Compound & Symmetry & System & Theory & Remark & Result \\
\hline
wurtzite GaN & P63mc & Al on Ga's site next to a vacancy of Ga, charge 0, spin 3/2, about Cs symmetry, nucleus: N with 3 Ga at 1.91 to 1.92 Å, 3.49 Å from the atom with the most spin & r2SCAN on HSE06 geometries & in a test radical the isotropic part was over 25% off the all-electron value & isotropic hyperfine parameter A_iso of ¹⁴N 18.2 MHz; ¹⁴N dipolar HFCC A_dip (A∥ = A_iso + 2A_dip) 10.3 MHz \\
monoclinic Ga2O3 & - & N_O-N_O complex, charge -1, spin 1/2, on the O site with 3 Ga at a mean 1.87 Å and the O site with 3 Ga at a mean 1.87 Å, about C2h symmetry, nucleus: N with 3 Ga at 1.85 to 1.90 Å, part of the defect and with the most spin, mean of 2 alike & DD-PBE0 on HSE06 geometries & this charge is never the stable one & isotropic hyperfine parameter A_iso of ¹⁴N 52.4 MHz; ¹⁴N dipolar HFCC A_dip (A∥ = A_iso + 2A_dip) 24.4 MHz; CQ(¹⁴N) 0.82 MHz; net spin within the atom's Voronoi cell 0.485 electrons \\
Si2N2O & Cmc21 & Fe on Si's site, charge -1, spin 5/2, about C1 symmetry, nucleus: N with 2 Si at 1.67 to 1.68 Å and 1 Fe at 1.91 Å, 1.91 Å from the atom with the most spin & PBEsol on HSE06 geometries & - & isotropic hyperfine parameter A_iso of ¹⁴N 5.06 MHz; ¹⁴N dipolar HFCC A_dip (A∥ = A_iso + 2A_dip) 0.76 MHz; CQ(¹⁴N) -1.09 MHz; net spin within the atom's Voronoi cell 0.212 electrons \\
4H-SiC & P63mc & N on C's site next to interstitial N, 4H polytype, charge +1, spin 1/2, on the quasi-cubic site of C, about Cs symmetry, nucleus: N with 4 Si at 1.85 to 1.92 Å, part of the defect, 3.78 Å from the atom with the most spin & PBEsol on HSE06 geometries & - & isotropic hyperfine parameter A_iso of ¹⁴N 9.41 MHz; ¹⁴N dipolar HFCC A_dip (A∥ = A_iso + 2A_dip) 0.67 MHz; CQ(¹⁴N) -0.92 MHz; net spin within the atom's Voronoi cell 0.014 electrons \\
β-Si3N4 & P63/m & N on Si's site, charge -2, spin 1/2, about C1 symmetry, nucleus: N with 2 Si at 1.61 to 1.62 Å, 2.58 Å from the atom with the most spin & HSE06 & - & isotropic hyperfine parameter A_iso of ¹⁴N 6.33 MHz; ¹⁴N dipolar HFCC A_dip (A∥ = A_iso + 2A_dip) 1.51 MHz; CQ(¹⁴N) 0.98 MHz; asymmetry parameter of the electric-field-gradient (EFG) tensor 0.34; net spin within the atom's Voronoi cell 0.026 electrons; s-projected spin magnetization within the atom's PAW sphere 0.002 electrons \\
aluminum nitride (AlN) & - & point defect Si_N, charge 0, spin 1/2, about C1 symmetry, nucleus: N with 4 Al at 1.88 to 1.91 Å, 3.13 Å from the atom with the most spin, mean of 2 alike & r2SCAN on HSE06 geometries & in a test radical the isotropic part was over 25% off the all-electron value & isotropic hyperfine parameter A_iso of ¹⁴N 15.6 MHz; ¹⁴N dipolar HFCC A_dip (A∥ = A_iso + 2A_dip) 3.91 MHz \\
h-BN & - & point defect C_B, at the measured lattice, charge 0, spin 1/2, about C3v symmetry, nucleus: N with 1 C at 1.41 Å and 2 B at 1.45 Å, 1.41 Å from the atom with the most spin, mean of 3 alike & DD-PBE0 on HSE06 geometries & - & isotropic hyperfine parameter A_iso of ¹⁴N -5.10 MHz; ¹⁴N dipolar HFCC A_dip (A∥ = A_iso + 2A_dip) 1.65 MHz; CQ(¹⁴N) 2.33 MHz; net spin within the atom's Voronoi cell 0.031 electrons \\
indium gallium zinc oxide (InGaZnO4) & No. 10 & Li_Zn-N_O complex, Ga and Zn ordered in rows, charge +1, spin 1/2, on the O site with 2 Ga and 2 Zn at a mean 2.03 Å, about C1 symmetry, nucleus: N with 1 O at 1.35 Å and 2 Ga at 1.90 to 2.10 Å, part of the defect and with the most spin & r2SCAN on HSE06 geometries & this charge is never the stable one; in a test radical the isotropic part was over 25% off the all-electron value & isotropic hyperfine parameter A_iso of ¹⁴N 35.5 MHz; ¹⁴N dipolar HFCC A_dip (A∥ = A_iso + 2A_dip) 27.3 MHz \\
monoclinic HfO2 & - & N_O-Si_Hf complex, charge 0, spin 1/2, on the O site with 4 Hf at a mean 2.20 Å, about C1 symmetry, nucleus: N with 1 Si at 1.77 Å and 3 Hf at 2.38 to 2.78 Å, part of the defect and with the most spin & PBEsol on HSE06 geometries & this charge is never the stable one & isotropic hyperfine parameter A_iso of ¹⁴N 20.1 MHz; ¹⁴N dipolar HFCC A_dip (A∥ = A_iso + 2A_dip) 30.6 MHz; CQ(¹⁴N) 4.09 MHz; net spin within the atom's Voronoi cell 0.671 electrons \\